Computed values

Formula & Symmetry & Functional & Result \\
\hline
Mg$_5$CrAs$_4$ & P$\bar{3}$m1 & PET-OMat, harmonic, on a structure that the potential relaxed and DFT didn't & lowest Γ-point optical phonon frequency from a machine-learned potential (negative if imaginary) 4 cm⁻¹; highest zone-centre mode wavenumber from an ML force field neglecting LO/TO splitting 287 cm⁻¹; lowest phonon frequency at cell-doubling wavevectors from a machine-learning potential (negative if imaginary) -2 cm⁻¹; phonon ω$_{max}$ (MLIP) 341 cm⁻¹ \\
Na3Zn2P3 & Imma & PET-MAD, harmonic, on a structure that the potential relaxed and DFT didn't & lowest Γ-point optical phonon frequency from a machine-learned potential (negative if imaginary) 77 cm⁻¹; highest zone-centre mode wavenumber from an ML force field neglecting LO/TO splitting 432 cm⁻¹; lowest phonon frequency at cell-doubling wavevectors from a machine-learning potential (negative if imaginary) 31 cm⁻¹; wavenumber of the largest imaginary mode from a machine-learned force field (written as negative, 0 if absent) 0 cm⁻¹; phonon ω$_{max}$ (MLIP) 435 cm⁻¹; mean phonon frequency ⟨ω⟩ (MLIP) 184 cm⁻¹ \\
Pr$_2$Cd$_3$Sb$_4$ & Cmcm & a learned potential, harmonic, on a structure that the potential relaxed and DFT didn't & lowest Γ-point optical phonon frequency from a machine-learned potential (negative if imaginary) -21 cm⁻¹; highest zone-centre mode wavenumber from an ML force field neglecting LO/TO splitting 153 cm⁻¹; lowest phonon frequency at cell-doubling wavevectors from a machine-learning potential (negative if imaginary) -17 cm⁻¹; wavenumber of the largest imaginary mode from a machine-learned force field (written as negative, 0 if absent) -21 cm⁻¹; phonon ω$_{max}$ (MLIP) 153 cm⁻¹ \\
Au$_2$RuO$_6$ & P$\bar{4}$n2 & PET-MAD, harmonic, on a structure that the potential relaxed and DFT didn't & lowest Γ-point optical phonon frequency from a machine-learned potential (negative if imaginary) 58 cm⁻¹; highest zone-centre mode wavenumber from an ML force field neglecting LO/TO splitting 926 cm⁻¹; lowest phonon frequency at cell-doubling wavevectors from a machine-learning potential (negative if imaginary) 36 cm⁻¹; wavenumber of the largest imaginary mode from a machine-learned force field (written as negative, 0 if absent) 0 cm⁻¹; phonon ω$_{max}$ (MLIP) 926 cm⁻¹; mean phonon frequency ⟨ω⟩ (MLIP) 365 cm⁻¹ \\
Ba2Al2Se5 & C2/c & PET-MAD, harmonic, on a structure that the potential relaxed and DFT didn't & lowest Γ-point optical phonon frequency from a machine-learned potential (negative if imaginary) 24 cm⁻¹; highest zone-centre mode wavenumber from an ML force field neglecting LO/TO splitting 420 cm⁻¹; lowest phonon frequency at cell-doubling wavevectors from a machine-learning potential (negative if imaginary) 9 cm⁻¹; wavenumber of the largest imaginary mode from a machine-learned force field (written as negative, 0 if absent) 0 cm⁻¹; phonon ω$_{max}$ (MLIP) 429 cm⁻¹; mean phonon frequency ⟨ω⟩ (MLIP) 159 cm⁻¹ \\
TiWSn$_2$ & P$\bar{3}$m1 & PET-OMat, harmonic, on a structure that the potential relaxed and DFT didn't & lowest Γ-point optical phonon frequency from a machine-learned potential (negative if imaginary) 5 cm⁻¹; highest zone-centre mode wavenumber from an ML force field neglecting LO/TO splitting 281 cm⁻¹; lowest phonon frequency at cell-doubling wavevectors from a machine-learning potential (negative if imaginary) 2 cm⁻¹; wavenumber of the largest imaginary mode from a machine-learned force field (written as negative, 0 if absent) 0 cm⁻¹; phonon ω$_{max}$ (MLIP) 304 cm⁻¹; mean phonon frequency ⟨ω⟩ (MLIP) 147 cm⁻¹ \\
Bi$_2$Cu$_2$Se$_5$ & R$\bar{3}$m & PET-MAD, harmonic, on a structure that the potential relaxed and DFT didn't & lowest Γ-point optical phonon frequency from a machine-learned potential (negative if imaginary) 7 cm⁻¹; highest zone-centre mode wavenumber from an ML force field neglecting LO/TO splitting 242 cm⁻¹; lowest phonon frequency at cell-doubling wavevectors from a machine-learning potential (negative if imaginary) 4 cm⁻¹; wavenumber of the largest imaginary mode from a machine-learned force field (written as negative, 0 if absent) 0 cm⁻¹; phonon ω$_{max}$ (MLIP) 242 cm⁻¹; mean phonon frequency ⟨ω⟩ (MLIP) 118 cm⁻¹ \\
Ta$_3$Ir$_3$Bi$_2$ & Cm & PET-MAD, harmonic, on a structure that the potential relaxed and DFT didn't & lowest Γ-point optical phonon frequency from a machine-learned potential (negative if imaginary) 5 cm⁻¹; highest zone-centre mode wavenumber from an ML force field neglecting LO/TO splitting 191 cm⁻¹; lowest phonon frequency at cell-doubling wavevectors from a machine-learning potential (negative if imaginary) 2 cm⁻¹; wavenumber of the largest imaginary mode from a machine-learned force field (written as negative, 0 if absent) 0 cm⁻¹; phonon ω$_{max}$ (MLIP) 193 cm⁻¹; mean phonon frequency ⟨ω⟩ (MLIP) 105 cm⁻¹ \\